low-cristobalite SiO2(101) (single-silanol coverage: 4.9 nm⁻²), band of the Si-O stretch of OH bonded to Hf and Si (one mode per cell) at the reacting site after the step O-HfCl3* + H2Se → O-HfCl2(SeH)* + HCl (earlier: HfCl4 binds at O-H and loses Cl as HCl), computational cell 1.6 nm² in area by rev-vdW-DF2 (remark: the product may have lower forms) => mean internuclear distance r of the bonds taking part in the stretch 1.691 angstrom